{"formula": "amorphous InGaZnO_x (In/Ga/Zn molar ratio 1/3/6)", "case": "Zn atom (bonded to 4 O at 1.97 to 2.09 Å), defect-free, quenched sample 8", "xc": "LAK on r2SCAN geometries", "remark": "such values missed their lab check; a learned potential made the glass", "C_Q(⁶⁷Zn) [MHz]": 18.0}
{"formula": "amorphous Ga-Zn oxide (Ga:Zn = 1:5)", "case": "Zn atom (bonded to 4 O; 3.39 Å from the defect) at interstitial H (charge -1; as a hydroxyl; nearest metals Zn at 2.4 Å, Zn at 2.5 Å, Zn at 2.5 Å, Zn at 2.8 Å and Zn at 3.1 Å)", "xc": "LAK on r2SCAN geometries", "remark": "such values missed their lab check; a learned potential made the glass; it may ionize in a larger cell; metals trap two of the electrons, and in HSE06 such forms are almost never as stable as charge +1", "C_Q(⁶⁷Zn) [MHz]": -17.6}
{"formula": "amorphous GaZnO_x (Ga/Zn = 1/2)", "case": "Zn atom (bonded to 4 O at 1.90 to 2.21 Å), defect-free, quenched sample 3", "xc": "r2SCAN with semicore states", "remark": "such values missed their lab check; a learned potential made the glass; the sign means little, as η is near 1", "C_Q(⁶⁷Zn) [MHz]": -27.4}
{"formula": "amorphous InGaZnO4 (cooled at 3 K/ps)", "case": "Zn atom (bonded to 5 O; to 4 O without the defect; 3.99 Å from the defect) at interstitial H (charge +1; as a hydroxyl; nearest metals Ga at 2.3 Å, Ga at 2.6 Å, In at 2.8 Å, Zn at 2.9 Å and In at 3.0 Å)", "xc": "LAK on r2SCAN geometries", "remark": "such values missed their lab check; a learned potential made the glass; includes a lasting rearrangement of the glass", "C_Q(⁶⁷Zn) [MHz]": -16.6}
{"formula": "amorphous In-Zn oxide (In:Zn = 2:1)", "case": "Zn atom (bonded to 4 O; 2.84 Å from the defect) at an O vacancy with one H 3.7 Å away (charge -1; as H on metal; the missing O was bonded to 1 In and 2 Zn; the metals nearest to the vacant site are Zn at 1.7 Å, In at 1.8 Å, Zn at 1.8 Å, Zn at 3.0 Å and In at 3.4 Å)", "xc": "HSE06 on r2SCAN geometries", "remark": "such values missed their lab check; a learned potential made the glass; it may ionize in a larger cell; metals trap two of the electrons, and in HSE06 such forms are almost never as stable as charge +1", "C_Q(⁶⁷Zn) [MHz]": 23.0}
{"formula": "amorphous InZnO_x (In/Zn = 1/2)", "case": "Zn atom (bonded to 4 O at 1.90 to 2.15 Å), defect-free, quenched sample 5", "xc": "LAK on r2SCAN geometries", "remark": "such values missed their lab check; a learned potential made the glass", "C_Q(⁶⁷Zn) [MHz]": 30.2}
{"formula": "amorphous InZnO_x (In/Zn = 1/3)", "case": "Zn atom (bonded to 4 O; 3.87 Å from the defect) at an O vacancy (charge 0; the missing O was bonded to 2 In and 1 Zn; nearest metals In at 2.0 Å, In at 2.1 Å, Zn at 2.6 Å, Zn at 2.8 Å and Zn at 3.4 Å)", "xc": "LAK on r2SCAN geometries", "remark": "such values missed their lab check; a learned potential made the glass; it may ionize in a larger cell", "C_Q(⁶⁷Zn) [MHz]": -37.4}
{"formula": "amorphous In-Ga-Zn oxide (In:Ga:Zn = 5:1:6)", "case": "Zn atom (neighbours O at 1.91, 1.95 and 2.04 Å; H at 1.60 Å; nearest metal In at 2.86 Å; 1.6 Å from the defect) at an O vacancy holding one H (charge -1; as H on metal; the missing O was bonded to 3 In and 1 Zn; nearest metals Zn at 1.7 Å, In at 1.9 Å, In at 2.7 Å, Zn at 3.1 Å and In at 3.2 Å)", "xc": "r²SCAN", "remark": "such values missed their lab check; a learned potential made the glass; metals trap two of the electrons, and in HSE06 such forms are almost never as stable as charge +1", "C_Q(⁶⁷Zn) [MHz]": 18.9, "electric-field-gradient (EFG) asymmetry η": 0.39}
{"formula": "amorphous InZnO_x (In/Zn = 1/5)", "case": "Zn atom (neighbours O at 1.90, 1.99 and 2.10 Å; H at 1.61 Å; nearest metal Zn at 2.63 Å; 1.61 Å from the defect) at an O vacancy holding one H (charge +1; as H on metal; the missing O was bonded to 1 In and 3 Zn; nearest metals Zn at 2.1 Å, Zn at 2.2 Å, Zn at 2.4 Å, In at 2.4 Å and Zn at 3.1 Å)", "xc": "HSE06 on r2SCAN geometries", "remark": "such values missed their lab check; a learned potential made the glass; the sign means little, as η is near 1", "C_Q(⁶⁷Zn) [MHz]": -24.1, "electric-field-gradient (EFG) asymmetry η": 0.92}
{"formula": "amorphous In-Ga-Zn oxide (In:Ga:Zn = 1:1:2)", "case": "Zn atom (bonded to 4 O; 3.94 Å from the defect) at an O vacancy (charge +2; the missing O was bonded to 4 Zn; nearest metals Zn at 2.2 Å, Zn at 2.5 Å, Zn at 2.6 Å, Ga at 3.3 Å and Ga at 3.6 Å)", "xc": "HSE06 on r2SCAN geometries", "remark": "such values missed their lab check; a learned potential made the glass; the sign means little, as η is near 1", "C_Q(⁶⁷Zn) [MHz]": 21.6}
{"formula": "amorphous GaZnO_x (Ga/Zn = 1/1)", "case": "Zn atom (bonded to 4 O; 3.70 Å from the defect) at an O vacancy (charge 0; the missing O was bonded to 2 Ga and 1 Zn; nearest metals Zn at 1.5 Å, Ga at 1.6 Å, Ga at 2.5 Å, Zn at 3.0 Å and Ga at 3.3 Å)", "xc": "HSE06 on r2SCAN geometries", "remark": "such values missed their lab check; a learned potential made the glass", "C_Q(⁶⁷Zn) [MHz]": 19.7}
{"formula": "amorphous InGaZnO_x (In/Ga/Zn molar ratio 1/1/4)", "case": "Zn atom (bonded to 3 O and 1 H; to 4 O without the defect; 1.43 Å from the defect) at an O vacancy holding one H (charge -1; as H on metal; the missing O was bonded to 1 Ga and 2 Zn; nearest metals Zn at 1.4 Å, Ga at 1.8 Å, Zn at 2.0 Å, Zn at 3.4 Å and In at 3.6 Å)", "xc": "r²SCAN", "remark": "such values missed their lab check; a learned potential made the glass; it may ionize in a larger cell; metals trap two of the electrons, and in HSE06 such forms are almost never as stable as charge +1", "C_Q(⁶⁷Zn) [MHz]": 26.2, "electric-field-gradient (EFG) asymmetry η": 0.66}
{"formula": "amorphous InGaZnO_x (In/Ga/Zn molar ratio 1/2/1)", "case": "Zn atom (bonded to 4 O; 3.55 Å from the defect) at an O vacancy holding one H (charge -1; as H on metal; the missing O was bonded to 1 In, 1 Ga and 1 Zn; nearest metals Ga at 1.8 Å, Zn at 2.1 Å, In at 2.6 Å, Zn at 3.0 Å and Ga at 3.2 Å)", "xc": "r²SCAN", "remark": "such values missed their lab check; a learned potential made the glass; it may ionize in a larger cell; metals trap two of the electrons, and in HSE06 such forms are almost never as stable as charge +1; the sign means little, as η is near 1", "C_Q(⁶⁷Zn) [MHz]": 19.4, "electric-field-gradient (EFG) asymmetry η": 0.96}